1. cubic Laves phase EuPd$_{2}$: DFT-r2SCAN (remark: metallic, and in good metals electrons carry most of the heat) K/μ 2.64, longitudinal sound velocity 3.87 km s⁻¹, shear wave velocity 1.94 km s⁻¹, mean sound speed 2.18 km s⁻¹, Debye characteristic temperature 241 K, κ$_{ph}$,min 0.60 W m-1 K-1
2. URhSi (Pnma): DFT-r2SCAN (remark: metallic, and in good metals electrons carry most of the heat) K/μ 2.07, longitudinal sound velocity 4.31 km s⁻¹, shear wave velocity 2.34 km s⁻¹, mean sound speed 2.61 km s⁻¹, Debye characteristic temperature 296 K, κ$_{ph}$,min 0.73 W m-1 K-1
3. Ba5 Ga1 (P4/mmm, no. 123): DFT-r2SCAN (remark: metallic, and in good metals electrons carry most of the heat) K/μ 1.54, longitudinal sound velocity 2.40 km s⁻¹, shear wave velocity 1.42 km s⁻¹, mean sound speed 1.57 km s⁻¹, Debye characteristic temperature 123 K, κ$_{ph}$,min 0.20 W m-1 K-1
4. Ge2 Na1 O6 Sc1 (C2/c, no. 15): DFT-r2SCAN K/μ 1.69, longitudinal sound velocity 5.96 km s⁻¹, shear wave velocity 3.43 km s⁻¹, mean sound speed 3.80 km s⁻¹, Debye characteristic temperature 489 K, κ$_{ph}$,min 1.3 W m-1 K-1